formula, space group, case, theory, result
Ti3ZnC, R-3m, -, DFT (PBEsol), mean atomic volume 14.0 Å3/atom
monoclinic CeRuSn intermetallic, No. 12, "(001) slab, t_film = 4.8 Å", r2SCAN meta-GGA, E_vac − E_F 3.68 eV
NbRb2O3F, -, "(100) thin film, ~10 Å thick, outermost Rb replaced by Cs", HSEsol, CBM depth below vacuum 2.82 eV
rhombohedral WLiNa2O3F3, No. 146, -, r2SCANh, computed band-gap energy 5.85 eV